Within DFT-r2SCAN, the (010) surface of CaIrSn₂ (Cmcm) is found to have a workfunction of 3.0 eV.
The (10-11) surface of YTh2B6C3 (P6/mmm) was studied in DFT-r2SCAN, where its workfunction equals 3.2 eV.
The (0001) surface of V₄GaSnC₂ (P6̄m2) was studied in DFT-r2SCAN, where its workfunction equals 4.7 eV.
Within DFT-r2SCAN, the (112̄0) surface of MnIr₂Ga₄ (R3̄m) is found to have a workfunction of 4.8 eV.
The (112̄0) surface of Zr₅AgBi₃ (P6₃/mcm) was studied in DFT-r2SCAN, where its workfunction equals 3.7 eV.
Within DFT-r2SCAN, the (201̄) surface of FeTi₄S₈ (C2/m) is found to have a workfunction of 4.7 eV.
The (201̄) surface of Sc₄SiN₃ (C2/m) was studied in DFT-r2SCAN, where its workfunction equals 3.2 eV.
The (011̄2) surface of MnFe₄Ga (P3̄m1) was studied in DFT-r2SCAN, where its workfunction equals 4.6 eV.
The (001) surface of Nd₃Pt₈Ga₃ (C2/m) was studied in DFT-r2SCAN, where its workfunction equals 4.0 eV.
Within DFT-r2SCAN, the (101̄4) surface of MgTi₄Co₅ (R3̄m) is found to have a workfunction of 3.6 eV.
The (101) surface of Nb₄CoSi (P4/mcc) (without spin polarization) was studied in DFT-PBEsol, where its workfunction equals 4.2 eV.
The (010) surface of TiTa₅C₃ (C2/m) was studied in DFT-r2SCAN, where its workfunction equals 3.8 eV.
The (111) surface of Ni2B (I4/mcm) (no spin) was studied in DFT-r2SCAN, where its workfunction equals 5.0 eV.
The (401̄) surface of Th₃Bi₂N₂ (C2/m) was studied in DFT-r2SCAN, where its workfunction equals 3.3 eV.
The (101) surface of Ca₂As (I4/mmm) was studied in DFT-r2SCAN, where its workfunction equals 2.4 eV.
Within DFT-r2SCAN, the (101̄0) surface of V₄AlC₃ MAX phase is found to have a workfunction of 4.2 eV.
Within DFT-r2SCAN, the (010) surface of Ba2Rh3Sn5 (Ibam) is found to have a workfunction of 3.4 eV.
The (011) surface of Fe₂Al₃Si₃ (P2₁/c) (without spin polarization) was studied in DFT-r2SCAN, where its workfunction equals 4.5 eV.
Within DFT-r2SCAN, the (210) surface of CoSn (P213) is found to have a workfunction of 4.3 eV.
The (061) surface of Fe₃Al₂B₂ (Cmmm) was studied in DFT-r2SCAN, where its workfunction equals 4.7 eV.
Within DFT-r2SCAN, the (100) surface of Fe₇Al₁₂ (P1̄) is found to have a workfunction of 4.2 eV.
The (101) surface of CrNiP (Pnma) was studied in DFT-r2SCAN, where its workfunction equals 4.3 eV.
Within DFT-PBEsol, the (310) surface of Ta2CrB2 (P4/mbm) (no spin) is found to have a workfunction of 4.5 eV.
The (021) surface of Zr₈Bi (Cmcm) was studied in DFT-r2SCAN, where its workfunction equals 3.4 eV.